DFT results

| formula | functional | largest longitudinal e [C/m²] | largest longitudinal d [pC/N] | largest shear d [pC/N] | size of hydrostatic d [pC/N] | largest longitudinal g [mV m/N] | largest thickness coupling k2 [%] |
|---|---|---|---|---|---|---|---|
| half-Heusler SnCoV | DFT (r2SCAN) | 3.22 | 32.6 | 56.5 | 0.0 | 59.2 | 10.3 |